Mn2O3 (Pbca): theory against experiment

Cohesive energy. In the lab it is 4.686 eV per atom (rhombic, 0 K). Calculations give 5.06 eV/atom with r2SCAN and 5.22 eV/atom with r²SCAN+rVV10.

Density. Measurements give 4.89 g/cm³ (α, 298 K). Calculations give 4.94 g/cm³ with r²SCAN+U and 5.03 g/cm³ with HSE06.

Formation energy. In the lab it is -958 kJ/mol, or -1.99 eV/atom (formation enthalpy, orthorhombic). Calculations give -2.1 eV/atom with r²SCAN+D3, -2.068 eV/atom with B3LYP, -1.631 eV/atom with PBEsol, -2.084 eV/atom with r²SCANh, -1.897 eV/atom with HSE06, -1.54 eV/atom with revPBE, -2.142 eV/atom with r²SCAN+D4, -1.634 eV/atom with PBE, -1.95 eV/atom with PBE+U, -1.913 eV/atom with PBE0, -1.73 eV/atom with vdW-DF-cx, -1.773 eV/atom with LDA, -1.977 eV/atom with vdW-DF2 and -2.082 eV/atom with r2SCAN.